When an m-HfO2 (001) slab in vacuum (P21/c, 6 cation layers) (2×1 lateral cell (53 Å²), no adsorbates, 1 substitutional Ba at Hf sites and 1 V_O, dopants in the subsurface cation layer) is calculated with r2SCAN+rVV10 (remark: this method missed its lab check), the segregation energy from the film's middle (negative if favorable) is -1.425 eV per Ba. We ran LDA on r2SCAN+rVV10 geometries on a slab model of the orthorhombic Pca21 Hf0.5Zr0.5O2 (100) surface (free-standing, 6 cation layers) (P ∥ c, alternating Hf/Zr planes, 1×2 supercell, unpassivated, 1 Ba_Hf + 1 V_O per 51 Å² cell, dopants in the topmost cation layer of the face with the lower pre-doping vacuum level) (remark: the same calculation in r2SCAN+rVV10 missed its lab check) and found that its segregation energy from the film's middle (negative if favorable) is -2.781 eV per Ba.